First-principles data

amorphous HfO2 bearing 6.7 OH groups per square nanometer, Zr atom (in Cl3Zr; bonded to 3 Cl, and to 2 O of the surface) of the adsorbed product of the step O-H* + ZrCl4 → O-ZrCl3* + HCl, coverage 0.84 × 10¹⁴ cm⁻² / r²SCAN ΔSCF on r²SCAN+rVV10 geometries (remark: its lab check passed, but had no case like this; one small patch, and a learned potential made the glass; its calibration, in a metal, may not carry over; the product may have lower forms; less sure for a transition metal in a compound) / Zr 3d5/2 BE (vs. E_vac of the adsorbate-free surface, one-point calibration to experiment) 186.43 eV
amorphous InGaZnO4 with 6.9 OH groups per square nanometer, reaction O-SiHCl2* + H2O → O-SiHCl(OH)* + HCl (co-reactant's ligand exchange; following O-H* + SiHCl3 → O-SiHCl2* + HCl; the grafted Si is bonded to one O of the surface), 1.16 nm² surface cell / transition-state theory on HSE06-D3(BJ)//r²SCAN+rVV10 (remark: r2SCAN+rVV10 missed its lab check on barriers; a higher saddle may lie on the way; a lower path may exist; one patch of a glass that a learned potential made) / common logarithm of the barrier-crossing frequency per free site, in s⁻¹, from the gas at 1 Torr and 100 °C -6.2 / common logarithm of the barrier-crossing frequency per free site, in s⁻¹, from the gas at 1 Torr and 200 °C -4.7 / common logarithm of the barrier-crossing frequency per free site, in s⁻¹, from the gas at 1 Torr and 300 °C -3.7 / common logarithm of the barrier-crossing frequency per free site, in s⁻¹, from the gas at 1 Torr and 400 °C -3.0 / log10 of the rate constant in s⁻¹ from the adsorbed state at 100 °C -4.6 / log10 of the rate constant in s⁻¹ from the adsorbed state at 200 °C -1.1
Rh (space group No. 225), foreign Al atom on the (111) crystal face, unreconstructed stepped (332) surface, 12.3 Å wide terraces, close-packed B steps with triangular microfacets, one step-edge Rh replaced by Al every 8.0 Å along the edge / DFT (PBEsol) (remark: converged only to about 0.04 eV) / work function minus that of the bare surface 0.02 eV
amorphous SiO2 slab bearing 4.1 OH per square nanometer of surface, band of the Si-O stretch of OH bonded to Si (3 modes per cell) at the reacting site before the step O-H* + O-Hf(OH)3* → (O)2Hf(OH)2* + H2O (earlier: HfCl4 binds at O-H and loses Cl as HCl, then H2O replaces the grafted group's Cl with OH, releasing HCl (three times)), cell area 1.5 nm² / DFT (PBEsol) (remark: such values missed their lab check in r2SCAN+rVV10; one small patch, and a learned potential made the glass) / harmonic vibrational frequency (intensity-weighted average) 962 cm-1
InSb (F-43m) at a substitutional S doping level of 9.0×10²⁰ cm⁻³ (Sb-site dopant fraction x = 6.25%), neutral dopants in a periodic supercell, lattice constants fixed at the undoped r2SCAN+rVV10 values, without SOC / TASK on r²SCAN geometries (remark: not checked against measurements) / host-core-aligned shift of the valence band maximum (VBM) with doping -0.150 eV / spectral weight PKm(k) of the valence band edge state 91 % / atom-projected weight of S at the valence band edge EV 1.6 % / CBM energy of the doped crystal relative to the pristine CBM, after alignment at the host cores -0.358 eV / band-unfolding weight of the CBM state 91 % / proportion of the CBM wavefunction residing on S 3.2 %
CoCl2(ads) → CoCl(ads) + Cl(ads) on Si-terminated CoSi2(111) at an Cl precoverage of 9.0 nm⁻², surface cell area 1.12 nm² / harmonic transition-state theory on RPBE//rev-vdW-DF2 (remark: the saddle has no imaginary mode on a rigid slab; the surface itself rearranges; the layer rearranges into a higher form than its reference, and a lower one may exist; may include a further rebuilding of the surface; any barrier to entering the layer is left out; the saddle is mainly another motion than the bond's breaking) / log10(sr) at 300 °C, with sr the reactive sticking coefficient without blocking by the layer -22.2
the reaction Mo(N(CH3)2)4* → Mo(CH3NCH2)(N(CH3)2)3* + H* on Mo(110) precovered with 9.1 CO per nm², 1.75 nm² cell / harmonic transition-state theory on rev-vdW-DF2 (remark: this method missed its lab check on clean surfaces' barriers; any barrier to entering the layer is left out; may be too fast, as any rise to the separated fragments isn't counted) / log10(sr) at 300 °C, with sr the reactive sticking coefficient without blocking by the layer 0.0
β-Si3N4 (space group No. 176), Al–C defect pair (Al(Si)–C(Si)), spin magnetic moments of 1 and 0 μB in charge states 0 and -1, respectively, metastable in charge state 0 / hybrid DFT (HSE06) (remark: such energies were too low in their lab check) / vertical transition energy for radiative electron capture, initial charge state 0 4.00 eV / vertical photoionisation energy for hole release from charge state 0 1.77 eV
amorphous In-Ga-O with In:Ga = 3:1, Ga atom (bonded to 4 O; to 5 O without the defect; 2.39 Å from the defect) at an O vacancy holding two H (charge +2; as one H on metal and a hydroxyl; the missing O was bonded to 2 In and 2 Ga; nearest metals Ga at 1.8 Å, In at 2.4 Å, Ga at 2.4 Å, In at 2.4 Å and Ga at 3.4 Å) / LAK on r²SCAN geometries (remark: such values missed their lab check; a learned potential made the glass) / ⁷¹Ga quadrupolar coupling constant C_Q -18.5 MHz
monoclinic Ga2O3, Ca–vacancy defect pair (Ca(Ga)–V(O)), charge 0, spin 1/2, on the O site with 3 Ga at a mean 1.91 Å and the Ga site with 6 O at a mean 2.00 Å, about C1 symmetry, nucleus: Ca with 5 O at 2.14 to 2.31 Å, part of the defect, 3.21 Å from the atom with the most spin / DD-PBE0 on HSE06 geometries (remark: this charge is never the stable one) / CQ(⁴³Ca) -6.91 MHz / net spin within the atom's Voronoi cell 0.095 electrons
amorphous indium gallium zinc oxide with an atomic ratio of In:Ga:Zn = 1:1:4, O atom (bonded to 2 In, 1 Ga and 1 Zn; 2.92 Å from the defect) at an O vacancy holding one H (charge +1; as H on metal; the missing O was bonded to 2 In and 2 Zn; nearest metals In at 1.9 Å, Zn at 2.0 Å, Zn at 2.2 Å, In at 3.0 Å and Ga at 3.0 Å) / LAK on r²SCAN geometries (remark: such values missed their lab check; a learned potential made the glass) / NQCC C_Q for ¹⁷O -1.74 MHz
amorphous In-Zn oxide (In:Zn = 2:1), Zn atom (bonded to 4 O; 3.01 Å from the defect) at interstitial H (charge -1; as H on metal; nearest metals In at 1.8 Å, Zn at 2.2 Å, Zn at 2.5 Å, In at 2.7 Å and In at 3.0 Å) / LAK on r²SCAN geometries (remark: such values missed their lab check; a learned potential made the glass; usually not the lowest form at this charge; includes a lasting rearrangement of the glass) / C_Q (e²qQ/h) of ⁶⁷Zn 24.0 MHz
Hf0.5Zr0.5O2/SiO2 gate stack on Si(001), Hf atom (bonded to 5 O at 1.98 to 2.48 Å; 1.9 Å from the defect's centre; 0.8 Å into the amorphous SiO2 from the SiO2/Hf0.5Zr0.5O2 interface nearest the channel's lower face) at an O vacancy (charge 0; 0.1 Å into the amorphous SiO2 from the SiO2/Hf0.5Zr0.5O2 interface nearest the channel's lower face) in a stack / r²SCAN ΔSCF on HSE06 geometries (remark: atoms' shifts narrowly missed their lab check; one small model of the interface; without the defect, a final state kept from drawing electrons into an empty level; a final state kept from drawing electrons into an empty level; the frozen core made Hf's shifts 21% too large in test molecules) / Hf 4f core-level shift (CLS) referenced to the same atom in the defect-free cell -1.14 eV
amorphous Ga-Zn-O with Ga:Zn = 5:1, H atom (neighbours Zn at 1.74 Å (which has 4 O), Ga at 2.03 Å (3 O); nearest O at 2.48 and 2.61 Å; H at 1.82 Å) with the most spin in its sphere at an O vacancy holding two H (charge +1; as two H on metals; the missing O was bonded to 2 Ga and 1 Zn; nearest metals Ga at 1.8 Å, Ga at 2.2 Å, Zn at 2.3 Å, Ga at 2.9 Å and Ga at 3.2 Å) / LAK on r²SCAN geometries (remark: a learned potential made the glass; the structure isn't a minimum in HSE06; this form is never the stable one in HSE06) / s-channel spin population in the atom's projector augmented-wave sphere 0.248 electrons
the reaction TaH(NH3)Cp2* → TaH(NH2)Cp2* + H* on N-terminated ε-TaN(10-11) / optB88-vdW//rev-vdW-DF2 (remark: this method puts whole depositions too far uphill; an adsorbate's ring lies on the surface, and has nearly left its metal) / ΔE_rxn (species adsorbed separately) -1.52 eV
diamond-cubic Ge, In–S defect pair (In(Ge)–S(Ge)), at the measured lattice, charge 0, spin 1/2, about C3v symmetry, nucleus: Ge with 4 Ge at 2.45 Å, 7.93 Å from the atom with the most spin, mean of 6 alike / DD-PBE0 on HSE06 geometries (remark: the cell is far too small for this state; sensitive to the k-mesh) / net spin within the atom's Voronoi cell 0.009 electrons
inward diffusion of O at the Si-terminated NbSi2(10-12) surface, the most weakly bound atom of an adsorbed layer of 9.8 O atoms/nm² (10 per cell), with the others left on the surface, from its most stable site on the surface to that up to 2.15 Å deep / rev-vdW-DF2 + harmonic transition-state theory (remark: not checked against measurements; the layer reconstructs the surface, and other reconstructions may be lower; metastable, as a structure with one of the layer's atoms under the surface lies lower; the saddle leads to a state with another adatom moved) / base-10 logarithm of the rate constant in s⁻¹ at 200 °C -11.3 / base-10 logarithm of the rate constant in s⁻¹ at 300 °C -7.1 / base-10 logarithm of the rate constant in s⁻¹ at 400 °C -4.1
alpha-quartz GeO2 (space group No. 152), Hf–Si defect pair (Hf(Ge)–Si(Ge)), charge +1, spin 1/2, about C1 symmetry, nucleus: O with 1 Si at 1.61 Å and 1 Ge at 1.76 Å, 2.57 Å from the atom with the most spin / r²SCAN on HSE06 geometries (remark: HSE06, which gave the structure, may spread the hole too far) / electric quadrupole interaction constant eQV_zz/h of O-17 -5.45 MHz / net spin within the atom's Voronoi cell 0.050 electrons
surface-fluorinated bixbyite Y2O3(111) (F coverage: 3.1 atoms/nm²), reaction YI2* + F* + HI(g) → YI3* + HF(g) at a top Y atom (originally bonded to 3 O and 3 F), 1.94 nm² surface cell / ωB97M-V//r²SCAN+rVV10 (remark: not checked against measurements; a state may be metastable) / reaction energy for uptake of the ligand 0.31 eV
Co (space group No. 194), S interstitial defect (S(i)), FM, ground-state site, S–Co CN = 7, μ_S from H2S less the released H2 / r²SCAN on rescaled RPBE geometries (remark: not checked against measurements; this functional tends to overestimate metals' moments) / E_sol (no ZPE) 2.95 eV / energy of solution E_sol corrected for zero-point vibrations using RPBE frequencies 2.89 eV
aqueous HF + H3O⁺ attack breaking the Si-O bond of Si(CH2NH2)(OH)2-OSiH3 (cluster model of a low-k dielectric film or a silane monolayer), extra explicit H2O: 3, etchant: 1 mol/L, preassociated, mechanism: associative / r²SCAN-D4/SMD//B3LYP-D4 (remark: this method missed its lab check; in ωB97M-V/SMD it lies below a neighboring minimum, so is no barrier from that side) / ΔG(separated reactants → TS2) at 25 °C (H transfer) -45.1 kJ mol⁻¹
zinc-blende GaSb (space group No. 216), O replacing Sb (O(Sb)), total magnetic moment 0 μB for q = +1 and 1 μB for q = 0 / HISS (remark: one charge is never the lowest (negative U); such values missed their lab check) / E(q = +1, Req of q = 0) − E(q = +1, Req of q = +1) 0.44 eV / Huang–Rhys factor S for relaxation in charge state +1 from the geometry of charge state 0 37 / effective mode energy in charge state +1, one-dimensional +1/0 configuration coordinate 12 meV / E(q = 0, Req of q = +1) − E(q = 0, Req of q = 0) 0.20 eV / Huang–Rhys factor S for relaxation in charge state 0 from the geometry of charge state +1 18 / effective mode energy in charge state 0, one-dimensional +1/0 configuration coordinate 11 meV
V2N (space group No. 162), O(i) diffusion / RPBE on rescaled r²SCAN geometries (remark: not checked against measurements) / Em (3D diffusion, without ZPE) 2.46 eV / Em for 3D diffusion (incl. r2SCAN ZPE) 2.44 eV
pristine monoclinic ZrO2(001), surface O atom (bonded to H and 2 Zr; donating an H bond to O; 0.1 Å above the adsorbate-free surface's top heavy atom) beside reacted EtOH (split into C2H5O (on Zr) and H (on O)), coverage 0.93 × 10¹⁴ cm⁻² / HSE06 ΔSCF on r²SCAN+rVV10 geometries (remark: its lab check passed, but had no case like this; the surface is metastable, as it has a lower form; other products may be lower) / O 1s BE (vs. E_vac of the adsorbate-free surface, one-point calibration to experiment) 537.08 eV / O 1s CLS relative to the substrate component 1.40 eV